Calculated properties

Crystal & Symmetry & Functional & Result \\
\hline
SnAl$_{2}$C & R$\bar{3}$m & DFT-HSE06 & calculated E$_{g}$ 0.00 eV \\
NaHf2N3 & P-3m1 & DFT (LDA) & ΔE$_{f}$ -1.75 eV/atom \\
Li$_{2}$MnBr$_{5}$ & Cm & MACE-MPA-0 (machine-learned potential) & ΔE$_{f}$ -1.26 eV/atom \\
Zr$_{2}$WGe$_{6}$ & C222 & DFT-r2SCAN & ΔE$_{f}$ -0.30 eV/atom \\